With PET-OMat-S (machine-learned potential), we obtain for In$_2$MgSSeTe$_2$ in P1 a V/N of 32 Å³/atom.